Computed values

* ClF3/fluorinated m-ZrO2(-111) (18.0 F nm⁻²), coverage 0.75 per nm², intact: r2SCAN+rVV10 (remark: not checked against measurements; partly dissociated, with a bond stretched by over 18%; the surface is metastable, as it has a lower form; a bond of the surface opens) E_ads (negative for stable adsorption) -0.94 eV
* (benzene)(1,3-cyclohexadiene)ruthenium adsorbed on TiN(111), with a full layer of NH in the places of the next N, coverage 1.08 per nm², intact: vdW-DF2 (remark: not checked against measurements; an idealized termination) E_ads (negative for stable adsorption) -0.60 eV
* hexamethyldisiloxane adsorbed on α-cristobalite SiO2(101) with 4.9 single silanols per nm², coverage 0.61 per nm², intact: HSE06-D3//r2SCAN+rVV10 (remark: the same calculation in r2SCAN+rVV10 missed its lab check) E_ads (negative for stable adsorption) -0.94 eV
* CF3COOH adsorbed on silicon (100)-(2×1) terminated with one H per dimer atom, coverage 0.85 per nm², intact: RPBE-D3//r2SCAN+rVV10 (remark: not checked against measurements; at best metastable, as a reacted form is lower in r2SCAN+rVV10) E_ads (negative for stable adsorption) -0.23 eV
* atomic Cl adsorbed on Ni/Si-terminated NiSi(111) precovered with 1.9 (Cp) per nm², 1.54 nm² cell: RPBE//rev-vdW-DF2 (remark: the same calculation in rev-vdW-DF2 missed its lab check on clean surfaces) adsorption energy (negative values indicate binding) -3.54 eV
* one more CO adsorbate on a Ru(0001) slab preloaded with 7.9 CO per nm², 1.02 nm² cell: RPBE//rev-vdW-DF2 (remark: the same calculation in rev-vdW-DF2 missed its lab check on clean surfaces) adsorption energy (negative values indicate binding) -0.88 eV, adsorption energy penalty vs. the clean surface (positive = weaker binding) 0.77 eV
* O3 on CH2CHCH2-precovered Rh(111) (3.0 CH2CHCH2/nm²), 1.01 nm² cell: RPBE//rev-vdW-DF2 (remark: the same calculation in rev-vdW-DF2 missed its lab check on clean surfaces; includes a transfer of charge that depends on the cell, and is probably overstated; an adsorbed state may be short-lived; only a state on top of the layer, and a chemisorbed one may have been missed; it may split as it lands) adsorption energy (negative values indicate binding) -0.37 eV
* Ni(Me-amd)2 adsorbed on Ni-terminated δ-Ni2Si(100) (axes b < a < c) precovered with 6.4 CH3 per nm², 1.57 nm² cell, Me-amd: N,N'-dimethylacetamidinate: rev-vdW-DF2 (remark: this method missed its lab check on clean surfaces; the surface itself rearranges; the layer rearranges into a higher form than its reference, and a lower one may exist) adsorption energy (negative values indicate binding) -1.71 eV, adsorption energy penalty vs. the clean surface (positive = weaker binding) 2.64 eV